We ran PET-OMat-S (machine-learned potential) on BaSr3Pd (No. 221) and found that its formation energy per atom is -0.28 eV/atom.
We ran SOGGA on TiNbVIr(110) (No. 216) (t_film = 10.9 Å) and found that its work function is 4.43 eV.
We ran vdW-DF3-opt1 on rock-salt titanium carbide (No. 225) and found that its DOS near EF (about ±0.4 eV) is 0.160 states/eV per atom.
When the (010) surface of La2FeCoCGe2 (Cm) (10.1 Å film) is calculated with DFT (LDA), the work function is 3.93 eV.
We ran hybrid DFT (HSE06) on Rb2AgCl7(010) (No. 12) (t_film = 10.3 Å) and found that its computed minimum vertical band gap is 1.669 eV.
We ran DFT (r2SCAN) on YNi2Cu(11-20) (No. 166) (t_film = 8.1 Å) and found that its mean nearest-neighbour distance is 2.437 Å, its distance between the top and bottom atomic planes of the slab is 6.094 Å and its closest atom–atom distance is 2.347 Å.
We ran DFT (r2SCAN) on the (100) surface of KLiS (P4/nmm) (17.1 Å film) and found that its computed minimum vertical band gap is 3.155 eV.
We ran rev-vdW-DF2 on P substituting for S (P_S) (site 4 of 4) in ZrSn3S8 (No. 164) (1/24 substitution) and found that its M_tot per cell is 1 Bohr magnetons and its largest single-site spin moment (m_max) is 0.231 Bohr magnetons.
We ran BEEF-vdW on a neutral Ti vacancy defect (Vac_Ti) in Zr2TiS6 (No. 164) (supercell of 36 atoms) (remark: doubtful: the moment doesn't fit the electron count, so bands are partly filled on this k-mesh) and found that its M_tot per cell is 0.668 Bohr magnetons and its largest single-site spin moment (m_max) is 0.094 Bohr magnetons.
When a neutral F vacancy (site 3 of 4) in KHTeOF4 (P21) (32-atom cell, from the pure elements) is calculated with TM (remark: doubtful: it includes the strain energy of another functional's geometry), the formation energy is 4.56 eV.
We ran PET-OMat-S (machine-learned potential) on CsKSiH6 (F-43m) and found that its incompressibility is 15 GPa.
We ran MS-PBEl on a neutral Mg vacancy defect (Vac_Mg) in MgAg2TeSe4 (No. 74) (32-atom supercell, referenced to the pure elements) (remark: doubtful: it includes the strain energy of another functional's geometry) and found that its formation energy is 2.90 eV.